First-principles data

r²SCAN+rVV10 gives ordered CoGe₀.₅Si₀.₅ [P2₁, No. 4] a formation energy per atom of -0.3 eV/atom. LDA gives NaTaO₃ [R3̄, No. 148] an electron band mass of 1.91 mₑ.